Calculated properties

H₂(a) + F(a) → HF(a) + H(a) on Mo(110) was studied in r2SCAN+rVV10//rev-vdW-DF2 (remark: the same calculation in rev-vdW-DF2 missed its lab check; probably too high; only an estimate, as no saddle converged), where its ΔE‡ from the separately adsorbed reactants equals 0.78 eV. the reaction Ru(CH₃)Cl₃* + H* → RuCl₃* + CH₄* on the Ru(0001) surface was studied in optB88-vdW//rev-vdW-DF2 (remark: the same calculation in rev-vdW-DF2 missed its lab check; the saddle is only one stage's, and another may be higher; DFT didn't follow the whole path), where its ΔE‡ from the separately adsorbed reactants equals 0.59 eV.